| Crystal | Symmetry | Case | Functional | Remark | Result |
|---|---|---|---|---|---|
| Bi2GeI2 | R-3m, #166 | sheet, 1 monolayer | PBE+D3(BJ) | - | cleavage energy E_cl 0.26 J/m^2 |
| LiPdAl2 intermetallic | Fm-3m, #225 | Ni_{Pd}, doped with 12.5% nickel | optB88-vdW | doubtful | electronic density of states near the Fermi level (within about 0.4 eV) 0.217 states/eV per atom |
| Mg4ZnS3Se2 | Cm | - | r2SCAN meta-GGA | - | average volume per atom 23.3 Å³/atom |
| WSnSe4 | P-6m2 | Ta substituting for W, 1 in 4 | rev-vdW-DF2 | - | length of lattice vector a 3.549 Å; c lattice constant 12.67 Å; ⟨d_NN⟩ (dopant site, 6-fold coordination) 2.629 Å; ΔV_atom/V_atom -0.249 % |
| Ge2SeTe | R3m, #160 | (11-20)-oriented surface, film 6.1 angstroms in thickness | DFT (PBEsol) | - | mean NN distance 2.565 Å; z_max − z_min of the slab's atomic positions 4.084 Å; shortest interatomic contact 2.348 Å |
| PbSb2O6-type strontium metaantimonate | P-31m, #162 | (11-20)-oriented surface, film 5.4 angstroms in thickness | DFT (PBE) | - | surface energy per unit area 0.93 J/m^2 |
| Al2As2GaSb | P3m1, #156 | - | DFT (PBEsol) | - | formation energy from the elements -0.26 eV per atom |
| PtNiCuAl3 intermetallic | P4mm, #99 | neutral Al_{Cu}, 24 atoms per supercell, pure elements as reference | MACE-MPA-0 (machine-learned potential) | - | defect formation energy 1.21 eV |